Computed values

According to DFT (r2SCAN), an O atom (bonded to 1 In, 1 Ga and 2 Zn at 1.89 to 2.17 Å) in amorphous InGaZnO4 of low density (5.53 g/cm³) (defect-free, quenched sample 3) (remark: such values missed their lab check; a learned potential made the glass) has a C_Q (e²qQ/h) of ¹⁷O of 2.53 MHz and an EFG tensor asymmetry of 0.66.